Calculations on Cs2Cu3CrF12 (cesium copper chromium fluoride) in R-3m, rhombohedral with r2SCAN+U yield a net magnetization of 0.051 T and a spin polarization at the Fermi level of 22 %.
Calculations on intermetallic LaTi2Sn in Cmcm, orthorhombic with r2SCAN yield a net magnetization of 0.10 T and a spin polarization at the Fermi level of -38 %.
With r2SCAN, we obtain for Bi6CdNb3O18 in P1 a net magnetization of 0.029 T.
Calculations on Eu2CuTe4 (europium copper telluride) in P-4m2, tetragonal with r2SCAN+rVV10 yield a net magnetization of 0.80 T and a spin polarization at the Fermi level of 83 %.